| Formula | Symmetry | Theory | Curie-Weiss temperature by linear response [K] | Magnon speed by linear response [km/s] | Mean-field Néel temperature by linear response [K] |
|---|---|---|---|---|---|
| TaTi₂O₆ | C2/m | r2SCAN linear response | 349 | 11.9 | 367 |